1. low-density amorphous InGaZnO₄ (5.24 g/cm³), Ga atom (bonded to 4 O; 3.65 Å from the defect) at interstitial H (charge -1; as H on metal; nearest metals Zn at 1.6 Å, Zn at 1.7 Å, Ga at 3.0 Å, In at 3.1 Å and Zn at 3.1 Å): r2SCAN meta-GGA (remark: not checked against measurements; a learned potential made the glass; usually not the lowest form at this charge; includes a lasting rearrangement of the glass; without the cell's charged background, about 0.2 eV higher per unit of positive charge; with the core hole its sign may differ) ΔEB(Ga 1s, initial state) with respect to the pristine-film Ga average -0.16 eV, change in the atom's initial-state Ga 1s binding energy on introducing the defect -0.20 eV